First-principles data

compound; symmetry; theory; N(E) within ~0.2 eV of EF [states/eV per atom]
trigonal C3Nb2Ta; P-3m1, No. 164; optB86b-vdW; 0.326